Within PBEsol on r²SCAN geometries, an O vacancy (1.2 Å outside the electrode's outer plane; nearest its centre are Mo at 1.8 Å, Mo at 2.0 Å and Al at 2.2 Å) in a stack of Mo(110)/amorphous Al2O3/Mo(110) with an excess of 6.2 O atoms nm⁻² (remark: atoms' shifts narrowly missed their lab check; one small model of the interface; the stack has a lower, rebuilt form) is found to have a defect-induced Mo 3d core-level binding energy shift (initial-state approximation, single atom at 3.4 Å from the defect centre, lower-valued of 2 groups there) of 0.00 eV, a change in Mo 3d binding energy on introducing the defect (initial-state model, single atom, higher in value of 2 kinds of site 3.4 Å from the defect centre) of 0.08 eV, a change in initial-state Mo 3d binding energy caused by the defect at one atom 3.6 Å from its centre of -0.02 eV and a change in O 1s binding energy on introducing the defect (initial-state model, 2-atom average at 3.7 Å from the defect centre) of -0.07 eV.

Within PBEsol on r²SCAN geometries, Al on Mo's site (in the electrode's outer plane; nearest its centre are Al at 0.0 Å, O at 1.9 Å and Mo at 2.7 Å) in a stack of Mo(110)/monoclinic HfO2(010)/Mo(110) stack (remark: atoms' shifts narrowly missed their lab check; one small model of the interface) is found to have a defect-induced Mo 3d core-level binding energy shift (initial-state approximation, single atom at 3.1 Å from the defect centre, lower-valued of 2 groups there) of -0.02 eV, a change in Mo 3d binding energy on introducing the defect (initial-state model, single atom, higher in value of 2 kinds of site 3.1 Å from the defect centre) of 0.04 eV, a change in initial-state Mo 3d binding energy caused by the defect at one atom 3.2 Å from its centre of 0.02 eV, a change in initial-state Hf 4f binding energy caused by the defect at one atom 3.9 Å from its centre of 0.02 eV, a change in initial-state O 1s binding energy caused by the defect at one atom 4.0 Å from its centre of -0.02 eV and a change in initial-state O 1s binding energy caused by the defect at one atom 4.1 Å from its centre of 0.03 eV.